First-principles data

- diamond cubic Si (space group Fd-3m), Au on Si's site next to Se on Si's site, net spin 2 μB at charge +1 and 1 μB at charge 0: hybrid DFT (HSE06) (remark: the spin is unsure; such values missed their lab check) emission linewidth at 0 K for electron capture by the +1 charge state 0.11 eV, luminescence band width at 0 K for capture of a hole by the defect with charge 0 0.12 eV
- Ge–H bond of Ge(SiH3)3–H, a SiGe cluster model, cleaved by OH⁻ with N(CH3)4⁺ in water, 3 extra explicit H2O, [preassociated etchant] = 1 M, associative alternative to the lowest-energy path found: r2SCAN-D4/SMD//B3LYP-D4 (remark: this method missed its lab check; rough, as a constrained structure stands in for a saddle; ωB97M-V's barriers for Ge and SiGe are far above those from measured etch rates) largest free energy barrier at 25 °C measured from the reactants or any preceding minimum 126.7 kJ/mol
- non-crystalline In-Ga oxide of metal composition In:Ga = 1:1, O atom (bonded to 1 In and 2 Ga; 3.45 Å from the defect) at interstitial H (charge +1; as a hydroxyl; nearest metals In at 2.6 Å, In at 2.6 Å, In at 3.0 Å, In at 3.4 Å and In at 3.4 Å): HSE06 on r2SCAN geometries (remark: such values missed their lab check; a learned potential made the glass) nuclear quadrupole coupling constant C_Q of ¹⁷O 6.95 MHz
- SiHCl2 adsorbed on Si-terminated RhSi(011) (MnP type, axes b < a < c) carrying 8.8 preadsorbed Cl per nm², lateral cell area: 1.58 nm²: r2SCAN+rVV10//rev-vdW-DF2 (remark: the same calculation in rev-vdW-DF2 missed its lab check on clean surfaces; the layer rearranges into a higher form than its reference, and a lower one may exist; an adsorbed state may be short-lived) E_f [HCl(g)/SiH4(g)/H2(g) reference] -2.06 eV, ΔΔE_ads vs. clean surface (positive = weaker binding) 1.17 eV